HSE06 predicts that VReCl6 (P-31m, No. 162) has an E_g^HSE06 of 1.30 eV.
PBE0 gives SrBi2F8 (R-3m, No. 166) a calculated smallest direct gap of 7.81 eV, a ρ_calc of 7.12 g/cm3 and an energy relative to competing phases of 62 meV per atom.
HSE06 gives Ca2AlSbO6 (P21/c, No. 14) a calculated smallest direct gap of 5.24 eV.
HSE06 predicts that RbKGe2Cl6 (P21, No. 4) has a calculated smallest direct gap of 4.84 eV.